{"formula": "FeMn2MoB4", "sg": "Pm", "xc": "DFT (r2SCAN)", "ρ [g/cm3]": 7.03, "cohesive energy per atom [eV per atom]": 5.59, "DOS at E_F [per eV per atom]": 0.386}
{"formula": "Bi2MgSrCs2", "sg": "Pccm", "xc": "DFT (PBE)", "net spin moment [Bohr magnetons per atom]": 0.00}
{"formula": "CrLiS2", "sg": "I4_1/amd", "xc": "DFT (PBE)", "maximum local magnetic moment [μ_B]": 2.63, "magnetic polarization J [T]": 0.00, "energy advantage of parallel spin alignment over the best alternative arrangement [meV per magnetic atom]": -5, "experiment": "CrLiS2 (P-3m1): ordered moment = 2.26 μB (for Cr, powder neutron diffraction)"}
{"formula": "LiZn2AlTe4", "sg": "I-42m", "xc": "DFT (r2SCAN)", "ρ [g/cm3]": 4.80, "formation energy with respect to competing phases [meV per atom]": 8, "cohesive energy per atom [eV per atom]": 2.85}
{"formula": "Th2GdSi6", "sg": "P6/mmm", "xc": "DFT (r2SCAN)", "maximum local magnetic moment [μ_B]": 7.08, "magnetic polarization J [T]": 0.00, "absolute DOS spin polarization at E_F [%]": 0.0, "energy advantage of parallel spin alignment over the best alternative arrangement [meV per magnetic atom]": -3}
{"formula": "CrGd3O5Te", "sg": "P4mm", "xc": "r2SCAN+U", "formation energy per atom [eV per atom]": -2.94}
{"formula": "LaF3", "sg": "P6_3/mmc", "xc": "hybrid DFT (HSE06)", "theoretical smallest valence-to-conduction band separation at the same k-point [eV]": 9.52, "experiment": "LaF3 (P-3c1): band gap = 10.0 eV (approximate value)"}
{"formula": "PbKRbO3", "sg": "C2/c", "xc": "DFT (r2SCAN)", "remark": "the crystal is unstable", "O2 release energy [eV per molecule]": 1.95}